DFT results

When Cr2Ge4SeTe5 (#12) is calculated with DFT (PBEsol), the mean distance from the Cr site to its 6 nearest neighbours is 2.783 Å. We ran r2SCAN meta-GGA on Ta4V3CrFe4 (#10) and found that its mean distance from the Cr site to its 6 nearest neighbours is 2.407 Å.